Computed values

With r2SCAN, we obtain for NaMg2AlF8 (#65) an electron mass (along c) of 0.54 m_e, an electron mass (along a) of 0.55 m_e and an electron mass (along b) of 0.56 m_e.
Calculations on Y2Zn4Al3 (#64) with r2SCAN yield a reflectance (450 nm) of 57 %, a reflectance (550 nm) of 59 %, a reflectance (633 nm) of 62 % and a reflectance (650 nm) of 63 %.
Calculations on Mg4InGa2 (#166) with r2SCAN yield a volume of 21 Å³ per atom.
Calculations on C5H12ClNO (P21/c) with r2SCAN+SOC yield a valence spin splitting of 0.00 meV, a valence spin splitting coefficient α of 0.00 eV Å, a conduction spin splitting of 0.00 meV and a conduction spin splitting coefficient α of 0.00 eV Å.